* Hf1 La1 N2 (#166): r2SCAN 400–700 nm absorption cross section per volume of a sphere in water in the small-particle limit 25 μm²/μm³, 700–1350 nm absorption cross section per volume of a sphere in water in the small-particle limit 15 μm²/μm³